First-principles data

hydroxylated monoclinic HfO2(001), with 7.6 bridging OH per nm², surface Hf atom (bonded to 6 O, and to Cl of the adsorbate; 1.1 Å below the adsorbate-free surface's top heavy atom; one of 2 alike) beside reacted AlCl3 (split into AlCl2 (on Hf and O) and Cl (on Hf)), coverage 0.95 per nm² | PBEsol ΔSCF on r2SCAN+rVV10 geometries (remark: its lab check passed, but had no case like this; other products may be lower; less sure for a transition metal in a compound) | Hf 4f7/2 relative binding energy (substrate line set to zero) -0.03 eV